Calculated properties

With r²SCAN, we obtain for hexagonal La6NiAl2 [P-62m, #189] a hyperbolic bandwidth of 0.00 eV and a mean imaginary part of the interband dielectric function from 800 to 2500 nm of 62.